crystal & space group & case & method & remark & result \\
\hline
orthorhombic Zr4GaP2Te4(100) & No. 51 & - & RPBE & - & adsorption energy of atomic oxygen at the GGA-RPBE level 1.55 eV \\
TiV5W3Ag & P4/nmm & (001) surface, slab: large & RPBE & - & adsorption energy of atomic oxygen at the GGA-RPBE level 0.36 eV \\
cubic Ga3IrRh3Mn(110) & No. 227 & slab: large & RPBE & - & adsorption energy of atomic oxygen at the GGA-RPBE level 0.40 eV \\
trigonal GaCdYGe(0001) & No. 164 & - & RPBE & - & adsorption energy of atomic oxygen at the GGA-RPBE level 0.96 eV \\
eta-AuSn4 & Ccce & (010) surface & RPBE & - & adsorption energy of atomic oxygen at the GGA-RPBE level 0.59 eV; ΔE_ads(CO) at the RPBE level 0.03 eV; E_ads(O) − E_ads(CO) (RPBE) 0.56 eV \\
L12 PtCo3(111) & - & slab: large & RPBE & - & adsorption energy of atomic oxygen at the GGA-RPBE level 0.12 eV \\
C15 Ir2Nd & - & slab: large & RPBE & −1.50 eV on another face & adsorption energy of atomic oxygen at the GGA-RPBE level -1.05 eV \\
Ag2GaAl2C & P-3 & (0001) surface & RPBE & - & adsorption energy of atomic oxygen at the GGA-RPBE level 0.13 eV \\
tetragonal Au3PdY2(110) & No. 99 & - & RPBE & relaxed again to a volume 12% larger than its try's & adsorption energy of atomic oxygen at the GGA-RPBE level 0.03 eV; ΔE_ads(CO) at the RPBE level -0.72 eV; E_ads(O) − E_ads(CO) (RPBE) 0.76 eV \\
NiPt2Ag2 & R-3m & (0001) surface, slab: large & RPBE & - & adsorption energy of atomic oxygen at the GGA-RPBE level 2.38 eV; ΔE_ads(OOH) at the RPBE level 4.32 eV; E_ads(O) − E_ads(OOH) (RPBE) -1.94 eV \\
orthorhombic In6Rh3Te & No. 42 & - & RPBE & +0.64 eV and +0.45 eV on other faces & adsorption energy of atomic oxygen at the GGA-RPBE level 0.91 eV \\
MnRh2Ir2Ga3 & F-43m & (110) surface, slab: large & RPBE & - & adsorption energy of atomic oxygen at the GGA-RPBE level 0.34 eV \\